First-principles data

Crystal & Symmetry & System & Theory & Result \\
\hline
Ca2Al2Se5 & P-3m1, #164 & neutral Ca vacancy defect (Vac_Ca), 36-atom supercell, referenced to the pure elements & MACE-MPA-0+D3(BJ) (machine-learned potential) & energy of formation 6.17 eV \\
MgCd2ZnSe4 & P3m1 & (11-20) surface, 6.3 Å film & HISS & computed Eg^dir 3.319 eV \\